Calculated properties

[r2SCAN and r2SCAN+rVV10] K₅CuAs₂ [P6₃/mmc] (remark: has imaginary modes): static relative permittivity = 11.7
[r2SCAN+U and HSE06] Al4VO7 [Cmcm]: static relative permittivity = 6.4
[r2SCAN] CaP6N12H4 [Cmce]: static relative permittivity = 8.3
[r2SCAN] BiHP₄O₁₂ [P1̄]: static relative permittivity = 8.2
[r2SCAN] CsXeF7 [P213]: static relative permittivity = 6.6
[r2SCAN] Sr₆BiAl(BO₃)₆ [R3̄]: static relative permittivity = 12.0
[r2SCAN] SrAlB₃O₇ [Cmme]: static relative permittivity = 8.9
[r2SCAN and HSE06] Mg₂InCr₃S₈ [R3̄m]: static relative permittivity = 10.1
[r2SCAN] GeNb₂O₆ [Cc]: static relative permittivity = 36.7
[r2SCAN] Mg₂TeO₅ [C2/c]: static relative permittivity = 9.9
[r2SCAN] Na3GaF6 [P21/c]: static relative permittivity = 7.1
[r2SCAN] BaSn₂O₃ [C2/c]: static relative permittivity = 18.3